Sn on S's site in Pt2SnS6 [C2/m] (site 4i at 0.32 0 0.42, in the growth that favours it most) was studied in r2SCAN+rVV10 with HSE06 band edges (remark: further charges may be stable), where its charge-state +1 formation energy (E<sub>F</sub> at the VB maximum) equals 1.43 eV, its charge-state 0 formation energy (E<sub>F</sub> at the VB maximum) equals 2.08 eV and its charge-state -1 formation energy (E<sub>F</sub> at the VB maximum) equals 3.23 eV.
S on P's site in CaIn2P2 [P63/mmc] (in the growth that favours it most) was studied in r2SCAN with HSE06 band edges, where its charge-state +1 formation energy (E<sub>F</sub> at the VB maximum) equals 0.89 eV and its charge-state -1 formation energy (E<sub>F</sub> at the VB maximum) equals 2.87 eV.
Within r2SCAN+rVV10 with HSE06 band edges, the point defect Sb<sub>Te</sub> in mercury telluride [#154] (in the growth regime where the defect forms most readily) is found to have a charge-state +1 formation energy (E<sub>F</sub> at the VB maximum) of 0.43 eV and a charge-state -1 formation energy (E<sub>F</sub> at the VB maximum) of 0.76 eV.
Within r2SCAN+rVV10 with HSE06 band edges, the point defect F<sub>Te</sub> in BeHg<sub>2</sub>Te<sub>3</sub> [#36] (8b lattice site, (x, y, z) = (0.15, 0.19, 0.39), growth limit where this defect forms most easily) is found to have a charge-state +1 formation energy (E<sub>F</sub> at the VB maximum) of 1.36 eV, a charge-state -1 formation energy (E<sub>F</sub> at the VB maximum) of 2.41 eV, a charge-state -2 formation energy (E<sub>F</sub> at the VB maximum) of 3.81 eV and a charge-state -3 formation energy (E<sub>F</sub> at the VB maximum) of 4.94 eV.